Calculated properties

Q: What does r²SCAN on HSE06 geometries give for a gallium–oxygen divacancy (V_Ga–V_O) in IGZO (space group P2/m) (Ga and Zn ordered in rows, charge 0, spin 1/2, on the O site with 2 Ga and 2 Zn at a mean 1.99 Å, about C1 symmetry)?
A: The net spin on all the Ga atoms is -0.01 electrons, the net spin on all the In atoms is 0.00 electrons, the net spin on all the O atoms is 0.96 electrons and the net spin on all the Zn atoms is 0.05 electrons.

Q: What does r²SCAN+rVV10 give for the etch step (*O)2SiF(OH) + HF(g) + H2O(g) → (*O)2SiF2 + H2O(g) + H2O(g) (HF replacing OH, with H2O as the proton's relay) on a-SiO2 surface, OH coverage 4.1 nm⁻² (at a site where one Si atom starts bonded to F at 1.59, O at 1.59, O at 1.61, O at 1.63 Å, 1.45 nm² cell) (remark: one patch of a glass that a learned potential made; one site of one small amorphous model; the reference surface relaxed to a lower form; the surface is metastable, as it has a lower form)?
A: The length of the new Si-F bond in the product is 1.58 Å.